{"compound": "Te3SeO8", "space_group": "C2", "method": "r²SCAN", "direction-averaged hole mass mh (harmonic mean) [m_0]": 2.425, "highest Γ-point phonon frequency of the simulation cell [cm⁻¹]": 815.5}
{"compound": "BiPtTe", "space_group": "Pmn21, No. 31", "system": "+2.4% uniaxial strain along [001], other dimensions held", "method": "MVS", "density of states within about 0.2 eV of the Fermi energy [states/eV per atom]": 0.540}
{"compound": "Co2La2O3S2", "space_group": "I4/mmm, No. 139", "method": "HSE06", "remark": "not the ground state", "magnetic moment per atom [μ_B/atom]": 0.7}
{"compound": "Ga4PAsSb2", "space_group": "R3m", "system": "at 3 GPa", "method": "r²SCAN", "remark": "without LO-TO splitting", "maximum zone-center phonon frequency (no LO-TO splitting) [cm⁻¹]": 369}